DFT results

r2SCAN+rVV10//rev-vdW-DF2 predicts that the reaction AlH3(N(CH3)3)* → AlH2(N(CH3)3)* + H* on Ru(0001) (remark: this method puts whole depositions too far uphill) has a reaction energy at infinite separation of the adsorbed species of 0.00 eV. optB88-vdW//rev-vdW-DF2 predicts that HCOOH* → HCO* + OH* on Mo(110) precovered with 5.3 Br atoms/nm² (1.12 nm² cell) (remark: not checked against measurements; the layer rearranges into a higher form than its reference, and a lower one may exist) has a reaction energy at infinite separation of the adsorbed species of -1.38 eV. rev-vdW-DF2//r2SCAN+rVV10 predicts that the reaction O-H* + O-Ru(EtCp)* → (O)2Ru* + EtCpH (later ligand exchange; following O-H* + Ru(EtCp)(dmpd) → O-Ru(EtCp)* + Hdmpd; the grafted Ru is bonded to one O and one OH of the surface; dmpd = 2,4-dimethylpentadienyl) on amorphous SiO2 surface with an OH density of 4.1 nm⁻² (1.45 nm² cell) (remark: not checked against measurements; one patch of a glass that a learned potential made) has a best-site reaction energy, products separated of 4.40 eV. optB88-vdW//rev-vdW-DF2 predicts that the dissociation of adsorbed Al(CH3CH(CH2)CH3)Cl2 into adsorbed Al(CH3CH(CH2)CH3)Cl and Cl on Al/Rh-terminated RhAl(110) (remark: this method puts whole depositions too far uphill) has a reaction energy at infinite separation of the adsorbed species of 0.04 eV. r2SCAN+rVV10//rev-vdW-DF2 predicts that NH3* + F* → NH2* + HF* on Cu(111) (remark: not checked against measurements) has a reaction energy at infinite separation of the adsorbed species of 0.98 eV.